Computed values

r²SCAN+rVV10 run on BaSn2Bi (#166), (10-14)-oriented surface finished: surface energy = 0.5 J/m2